Zr₃ScCd₄ in No. 107, constrained to the Zr₃ScAu₄ lattice | DFT (r2SCAN) (remark: without LO-TO splitting) | ω_max(Γ): 246 cm-1
Ba₆S₅Te in No. 12 | hybrid DFT (HSE06) | calculated band gap E_g: 2.8 eV
CaCuSn in No. 129 | r2SCAN+SOC | formation energy: -0.5 eV per atom
Cs₂AlGaF₈ in No. 139 | DFT (r2SCAN) | density ρ: 4.574 g/cm^3 | average nearest-neighbor distance: 2.019 Å | lattice constant a: 5.374 Å | c: 12.93 Å | mean nearest-neighbour (NN) distance of aluminum for a coordination number of 6: 1.823 Å | mean nearest-neighbour (NN) distance of gallium for a coordination number of 6: 1.904 Å
WPd₄ in No. 87 | hybrid DFT (HSE06) | cell volume per atom: 15 Å³ per atom
RhCu₂Al₄ in No. 166 | DFT (r2SCAN) | cell volume per atom: 14 Å³ per atom
6H-SiC, 2.5 GPa | DFT (r2SCAN) | minimum optical phonon frequency ω_min at the Γ point (imaginary modes negative): 147.6 cm-1 | mean κ_lat (T = 300 K): 380.9 W/m-K | in-plane (⊥ c) lattice thermal conductivity at 300 K: 430.7 W/m-K | lattice contribution to the c-axis thermal conductivity at 300 K: 281.3 W/m-K | isotopically pure lattice thermal conductivity κ_pure at 300 K, averaged over x, y and z: 433.1 W/m-K; vs expt.: SiC (6H, P63mc): thermal conductivity = 4.9 W/(cm K) (single crystal, in the basal plane, 300 K, n-type, N impurity 1e17 per cm3, longitudinal heat flow); SiC (6H, P63mc) at ambient pressure: thermal conductivity = 4.9 W/(cm K) (298 K), thermal conductivity = 273 W/(m K) (single crystal, along c, 300 K, semi-insulating)
MgTlP in P4/nmm | DFT (r2SCAN) | calculated band gap E_g: 0.0 eV